Simulation summary

[WC] Zr4ZnCdC2 (P-6m2): theoretical VBM–CBM gap = 0.00 eV
[HSE06] HgCd2SSe2 (Cm): conduction-band effective mass = 0.09 m₀